Calculated properties

Mg(ClO$_{3}$)$_{2}$·2H$_{2}$O in P2$_{1}$/c, electrons / HSE06 + spin-orbit coupling / (PF/τ)_max (300 K): 12 ×10¹⁰ W/(m K² s) / (PF/τ)_max (600 K): 28 ×10¹⁰ W/(m K² s) / (PF/τ)_max (900 K): 37 ×10¹⁰ W/(m K² s)
ZnInF$_{3}$ in Cmcm, electrons / HSE06 + spin-orbit coupling / thermopower at room temperature for a doping level of 1e+18 cm⁻³: -625 μV K⁻¹ / thermopower at room temperature for a doping level of 1e+19 cm⁻³: -426 μV K⁻¹ / thermopower at room temperature for a doping level of 1e+20 cm⁻³: -226 μV K⁻¹ / thermopower at room temperature for a doping level of 1e+21 cm⁻³: -39 μV K⁻¹
PdO$_{2}$ in P6$_{3}$mc, T/K = 300 / r2SCAN+rVV10 / median group velocity v$_{g}$ of the heat carriers in the direction of maximum thermal conductivity: 3.6 km/s / median phonon lifetime (heat-carrying modes, κ$_{max}$ direction): 31 ps
BaUP$_{2}$S$_{8}$ in P4$_{2}$/mbc, T/K = 600 / r2SCAN+rVV10 / frequency below which phonons contribute 50% of κ$_{L}$: 29 1/cm / frequency below which phonons contribute 90% of κ$_{L}$: 60 1/cm